Calculations on thermal ALD of Cu on Cu(111) from Cu(hfac)(cod), then H2O (doses: 10 Pa for 2 s then 100 Pa for 10 s, with 5 s purges, cod: 1,5-cyclooctadiene, hfac: hexafluoroacetylacetonate) with a mean-field microkinetic model on r2SCAN+rVV10//rev-vdW-DF2 (worse than guessing on published processes) (remark: this model missed its lab check; the precursor already loosens a ligand as it lands; the model has no sink for the precursor's carbon, so any that stays limits growth; saturation is unsure, as dense layers rebuild the surface; no growth of Cu, with solid C favoured; that may be false, as this functional puts deposition too far uphill; a gap in growth may be false, as a full layer can jam in the model) yield a net number of Cu atoms deposited per unit area per cycle at 200 °C of 0.00 atoms/nm² and a net number of Cu atoms deposited per unit area per cycle at 300 °C of 0.037 atoms/nm².